Calculated properties

PBE predicts that Hf2ZrW3N6 (space group P-6) (remark: doubtful: it includes the strain energy of another functional's geometry) has a mixing enthalpy with respect to P-6 HfWN2 and P-6 ZrWN2 of 1.714 meV atom⁻¹.